Calculated properties

Mn5Ir [C2/m] by r2SCAN -> volume 14.2 A^3/atom